DFT results

r2SCAN with HSE06 band edges gives a native O interstitial in orthorhombic lanthanum indate a unpaired electrons (charge +2) of 0.00, a unpaired electrons (charge +1) of 1, a unpaired electrons (charge 0) of 0.00 and a unpaired electrons (charge -2) of 0.00.
r2SCAN with HSE06 band edges predicts that a Zn-on-As antisite defect in alpha-BaZn$_{2}$As$_{2}$ (space group Pnma) (4c position, (x, y, z) = (0.48, 0.25, 0.66)) (remark: further charges may be stable) has a unpaired electrons (charge 0) of 1 and a unpaired electrons (charge -1) of 0.00.
r2SCAN with HSE06 band edges gives a Mg atom occupying a Li lattice site in Li$_{2}$SrGeS$_{4}$ (space group I$\bar{4}$2m) (remark: further charges may be stable) a unpaired electrons (charge +1) of 0.00 and a unpaired electrons (charge 0) of 1.
r2SCAN with HSE06 band edges predicts that a La atom occupying a Ba lattice site in barium cadmium tantalate (space group P$\bar{3}$m1) (Wyckoff position 2d (1/3, 2/3, 0.34)) (remark: further charges may be stable) has a unpaired electrons (charge +1) of 0.00 and a unpaired electrons (charge 0) of 1.
r2SCAN with HSE06 band edges gives an O-on-N antisite defect in Zr$_{3}$O$_{3}$N$_{2}$ (space group Cm) (position 2a, x/a = 0.56, y/b = 0, z/c = 0.36) (remark: further charges may be stable) a unpaired electrons (charge +1) of 0.00 and a unpaired electrons (charge 0) of 1.
r2SCAN+rVV10 with HSE06 band edges gives the Sb vacancy in Ca$_{2}$AuSb (space group Fm$\bar{3}$m) a unpaired electrons (charge +1) of 0.00 and a unpaired electrons (charge 0) of 1.
r2SCAN with HSE06 band edges gives a Fe atom occupying a Ga lattice site in InGaN$_{2}$ (space group I$\bar{4}$2d) a unpaired electrons (charge +3) of 2, a unpaired electrons (charge +2) of 3, a unpaired electrons (charge +1) of 4 and a unpaired electrons (charge 0) of 5.
r2SCAN with HSE06 band edges gives a Si atom occupying an Al lattice site in aluminum arsenide (remark: further charges may be stable) a unpaired electrons (charge +1) of 0.00 and a unpaired electrons (charge 0) of 1.
r2SCAN with HSE06 band edges predicts that a Mg-on-In antisite defect in Mg$_{2}$InSbN$_{4}$ (space group Pmn2$_{1}$) has a unpaired electrons (charge +2) of 1, a unpaired electrons (charge +1) of 0.00, a unpaired electrons (charge 0) of 1 and a unpaired electrons (charge -1) of 0.00.
r2SCAN with HSE06 band edges gives Cl on O's site in Sn(SO3)2 (space group P21/c) (site 4e at 0.09 0.08 0.75) a unpaired electrons (charge +1) of 0.00, a unpaired electrons (charge 0) of 1 and a unpaired electrons (charge -1) of 0.00.
r2SCAN with HSE06 band edges gives N on O's site in BaSnSi3O9 (space group P-6c2) (site 6k at 0.42 0.28 0.25) (remark: further charges may be stable) a unpaired electrons (charge 0) of 1 and a unpaired electrons (charge -1) of 0.00.
r2SCAN+rVV10 with HSE06 band edges gives the Mo vacancy in WMoS$_{4}$ (space group P$\bar{6}$m2) a unpaired electrons (charge 0) of 0.00, a unpaired electrons (charge -1) of 1 and a unpaired electrons (charge -2) of 2.
r2SCAN with HSE06 band edges predicts that the Ga vacancy in Ga$_{2}$SiS (space group I$\bar{4}$2d) (remark: further charges may be stable) has a unpaired electrons (charge +1) of 0.00, a unpaired electrons (charge -1) of 0.00, a unpaired electrons (charge -2) of 1 and a unpaired electrons (charge -3) of 0.00.
r2SCAN+rVV10 with HSE06 band edges predicts that the Bi vacancy in Ba$_{4}$Bi$_{2}$O (space group I4mm) (position 2a, x/a = 0, y/b = 0, z/c = 0.53) has a unpaired electrons (charge +2) of 1 and a unpaired electrons (charge +1) of 0.00.
r2SCAN with HSE06 band edges gives the Ag vacancy in Ag$_{3}$HfF$_{7}$ (space group Cm) (at (0.01, 0.21, 0.6) on the 4b Wyckoff position) (remark: further charges may be stable) a unpaired electrons (charge 0) of 1 and a unpaired electrons (charge -1) of 0.00.
r2SCAN with HSE06 band edges gives a Bi-on-Ga antisite defect in Ca$_{2}$BiGaO$_{6}$ (space group P2$_{1}$/c) (remark: further charges may be stable) a unpaired electrons (charge +2) of 0.00, a unpaired electrons (charge +1) of 1 and a unpaired electrons (charge 0) of 0.00.
r2SCAN with HSE06 band edges predicts that a Ba atom occupying a K lattice site in scheelite-type potassium pertechnetate (remark: further charges may be stable; Its formation energy is below zero at every Fermi level, so either the crystal takes up this defect in bulk, or a competing phase that would limit it isn't listed) has a unpaired electrons (charge +1) of 0.00 and a unpaired electrons (charge 0) of 1.
r2SCAN with HSE06 band edges predicts that an In atom occupying a Sn lattice site in Al$_{4}$SnO$_{7}$ (space group Pmn2$_{1}$) has a unpaired electrons (charge +1) of 0.00, a unpaired electrons (charge 0) of 1 and a unpaired electrons (charge -1) of 0.00.
r2SCAN+rVV10 with HSE06 band edges gives the Ge vacancy in PdGeSeS$_{2}$ (space group C2/m) a unpaired electrons (charge +2) of 0.00, a unpaired electrons (charge +1) of 1, a unpaired electrons (charge 0) of 0.00, a unpaired electrons (charge -1) of 1 and a unpaired electrons (charge -2) of 0.00.
r2SCAN+rVV10 with HSE06 band edges predicts that Cd vacancy in Cd4TeSe3 (space group P-43m) has a unpaired electrons (charge +2) of 0.00, a unpaired electrons (charge 0) of 0.00, a unpaired electrons (charge -1) of 1 and a unpaired electrons (charge -2) of 0.00.
r2SCAN with HSE06 band edges predicts that a N atom occupying an O lattice site in MgZn$_{3}$O$_{4}$ (space group Pmn2$_{1}$) (position 2a, x/a = 0, y/b = 0.17, z/c = 0.62) (remark: further charges may be stable) has a unpaired electrons (charge 0) of 1 and a unpaired electrons (charge -1) of 0.00.
r2SCAN with HSE06 band edges gives a Ni atom occupying a Zn lattice site in BeZnGe$_{2}$As$_{4}$ (space group I$\bar{4}$2m) a unpaired electrons (charge 0) of 2.
r2SCAN+rVV10 with HSE06 band edges gives the In vacancy in Ag$_{2}$InAlTe$_{4}$ (space group I$\bar{4}$) a unpaired electrons (charge 0) of 1, a unpaired electrons (charge -1) of 0.00, a unpaired electrons (charge -2) of 1 and a unpaired electrons (charge -3) of 0.00.
r2SCAN with HSE06 band edges gives the Zn vacancy in double perovskite Ba$_{2}$ZnMoO$_{6}$ a unpaired electrons (charge +4) of 0.00, a unpaired electrons (charge +3) of 1, a unpaired electrons (charge +2) of 0.00 and a unpaired electrons (charge -2) of 0.00.